First-principles data

the gas-phase dissociation MoCl2I⁺ → MoCl2 + I⁺ by ωB97M-V//ωB97X-D3(BJ) (remark: not checked against measurements; includes a large, rough spin-orbit shift) => reaction energy for dissociation at 0 K 3.98 eV
the gas-phase dissociation MoClBr4⁺ → MoClBr3⁺ + Br by ωB97M-V//ωB97X-D3(BJ) (remark: not checked against measurements; unsure, as CCSD(T) disagrees; a ground state's spin is unsure) => reaction energy for dissociation at 0 K 0.51 eV
the gas-phase dissociation BMe2Br⁺ → BMe2 + Br⁺ by ωB97M-V//ωB97X-D3(BJ) (remark: not checked against measurements) => reaction energy for dissociation at 0 K 6.23 eV
gas-phase dissociation SeHMe⁺ → SeH + CH3⁺ by ωB97M-V//ωB97X-D3(BJ) (remark: not checked against measurements) => reaction energy for dissociation at 0 K 3.47 eV
gas-phase dissociation TiCpBr⁻ → TiBr + Cp⁻ by ωB97M-V//ωB97X-D3(BJ) (remark: not checked against measurements; a ground state's spin is unsure) => reaction energy for dissociation at 0 K 3.38 eV
gas-phase dissociation GeH2(SMe2)⁻ (in loosely held pieces) → GeH(SMe2)⁻ (as loosely held pieces) + H by ωB97M-V//ωB97X-D3(BJ) (remark: not checked against measurements) => reaction energy for dissociation at 0 K 2.88 eV
reaction GeF3(NH2)⁺(g) → GeF3⁺(g) + NH2(g) by ωB97M-V//ωB97X-D3(BJ) (remark: not checked against measurements) => reaction energy for dissociation at 0 K 3.16 eV
unimolecular decomposition of the free TaOCl cation to Cl + TaO⁺ by ωB97M-V//ωB97X-D3(BJ) (remark: not checked against measurements) => reaction energy for dissociation at 0 K 4.41 eV
breakup of the free negative ion CCl2I2⁻ into CClI2 and Cl⁻ fragments by ωB97M-V//ωB97X-D3(BJ) (remark: not checked against measurements) => reaction energy for dissociation at 0 K 1.09 eV
gas-phase dissociation GaMe2I⁺ → GaMeI⁺ + CH3 by ωB97M-V//ωB97X-D3(BJ) (remark: not checked against measurements) => reaction energy for dissociation at 0 K 1.15 eV
gas-phase dissociation SnMe(OMe)2⁺ → SnMe(OMe)⁺ + OCH3 by ωB97M-V//ωB97X-D3(BJ) (remark: not checked against measurements) => reaction energy for dissociation at 0 K 2.84 eV
gas-phase dissociation MgH(iPr)⁻ → Mg(iPr) + H⁻ by ωB97M-V//ωB97X-D3(BJ) (remark: not checked against measurements) => reaction energy for dissociation at 0 K 2.26 eV
breakup of the free negative ion AlCl(OH)2⁻ into Al(OH)2 and Cl⁻ fragments by ωB97M-V//ωB97X-D3(BJ) (remark: not checked against measurements) => reaction energy for dissociation at 0 K 1.92 eV
gas-phase dissociation SnEtCl⁻ → SnEt⁻ + Cl by ωB97M-V//ωB97X-D3(BJ) (remark: not checked against measurements) => reaction energy for dissociation at 0 K 4.36 eV
the gas-phase dissociation IrH(PF3)⁻ → IrH + PF3⁻ by ωB97M-V//ωB97X-D3(BJ) (remark: not checked against measurements; unsure, as CCSD(T) disagrees; includes a large, rough spin-orbit shift) => reaction energy for dissociation at 0 K 4.72 eV
gas-phase release of a singly charged chlorine cation from SiHF2Cl⁺ to form SiHF2 by ωB97M-V//ωB97X-D3(BJ) (remark: not checked against measurements) => reaction energy for dissociation at 0 K 5.90 eV
gas-phase dissociation RhCp(C4H6)⁺ → Rh(C4H6) + Cp⁺, ligand: butadiene by ωB97M-V//ωB97X-D3(BJ) (remark: not checked against measurements) => reaction energy for dissociation at 0 K 5.80 eV
gas-phase dissociation TaF5(NMe3)⁻ → TaF4(NMe3)⁻ (as loosely held pieces) + F by ωB97M-V//ωB97X-D3(BJ) (remark: not checked against measurements) => reaction energy for dissociation at 0 K 5.82 eV
the gas-phase dissociation SnOF⁺ → SnF⁺ + O by ωB97M-V//ωB97X-D3(BJ) (remark: not checked against measurements; a ground state's spin is unsure) => reaction energy for dissociation at 0 K 0.44 eV
gas-phase dissociation Rh(MeCp)(C2H4)2⁺ → Rh(C2H4)2 + MeCp⁺ by ωB97M-V//ωB97X-D3(BJ) (remark: not checked against measurements; a ground state's spin is unsure) => reaction energy for dissociation at 0 K 4.66 eV
unimolecular decomposition of the free TiCl3(NC4H8) cation to Cl + TiCl2(NC4H8)⁺, ligand: pyrrolidino by ωB97M-V//ωB97X-D3(BJ) (remark: not checked against measurements; the ion is at best metastable) => reaction energy for dissociation at 0 K 3.12 eV
breakup of the free negative ion InCl2(NSi2H6)⁻ into InCl(NSi2H6) and Cl⁻ fragments by ωB97M-V//ωB97X-D3(BJ) (remark: not checked against measurements) => reaction energy for dissociation at 0 K 2.52 eV
gas-phase dissociation MgCp(NHMe)⁺ → MgCp⁺ + NHMe by ωB97M-V//ωB97X-D3(BJ) (remark: not checked against measurements) => reaction energy for dissociation at 0 K 2.34 eV
unimolecular decomposition of the free NiCl2(NH3) cation to Cl + NiCl(NH3)⁺ by ωB97M-V//ωB97X-D3(BJ) (remark: not checked against measurements; a ground state's spin is unsure; spin-contaminated; an electronic state is unsure) => reaction energy for dissociation at 0 K 1.23 eV
gas-phase release of a singly charged hydrogen cation from SiH2(C2H4)⁺ to form SiH(C2H4) by ωB97M-V//ωB97X-D3(BJ) (remark: not checked against measurements) => reaction energy for dissociation at 0 K 8.99 eV
formation of the SiH2⁻ product ion from gas-phase SiH2(PH3)⁻ by PH3 loss by ωB97M-V//ωB97X-D3(BJ) (remark: not checked against measurements) => reaction energy for dissociation at 0 K 0.00 eV
gas-phase dissociation Cu(acac)(CNMe)⁻ → Cu(CNMe) + acac⁻, CNMe: methyl isocyanide, acac: acetylacetonato by ωB97M-V//ωB97X-D3(BJ) (remark: not checked against measurements; the ion is at best metastable; a dipole-bound anion wouldn't show in this basis) => reaction energy for dissociation at 0 K 1.68 eV
gas-phase dissociation Si(OMe)3(OAc)⁻ → Si(OMe)3⁻ + OAc by ωB97M-V//ωB97X-D3(BJ) (remark: not checked against measurements; the ion is at best metastable) => reaction energy for dissociation at 0 K 3.58 eV
the gas-phase dissociation SeOF4⁻ → SeF4 + O⁻ by ωB97M-V//ωB97X-D3(BJ) (remark: not checked against measurements) => reaction energy for dissociation at 0 K 4.06 eV
gas-phase dissociation Ir(thd)(CO)2⁺ → Ir(thd)(CO)⁺ + CO, thd: 2,2,6,6-tetramethyl-3,5-heptanedionato by ωB97M-V//ωB97X-D3(BJ) (remark: not checked against measurements; far from the other functionals; includes a large, rough spin-orbit shift) => reaction energy for dissociation at 0 K 2.22 eV
the gas-phase dissociation IrCl3(OH)⁻ → IrCl3⁻ + OH by ωB97M-V//ωB97X-D3(BJ) (remark: not checked against measurements; a ground state's spin is unsure) => reaction energy for dissociation at 0 K 3.29 eV
gas-phase dissociation SiMe2F2⁺ → SiMeF2⁺ + CH3 by ωB97M-V//ωB97X-D3(BJ) (remark: not checked against measurements) => reaction energy for dissociation at 0 K 1.23 eV